a 3-atom Pt cluster on bare Si(100), with buckled dimers (p(2×2)), lowest form found, including any reaction with the surface; r2SCAN+rVV10 (remark: this method missed its lab check; it reacts with the surface, and a lower structure may well be missing); per-atom energy with the bulk metal as zero: -0.43 eV; Eb/n relative to isolated gas-phase atoms (positive = bound): 6.54 eV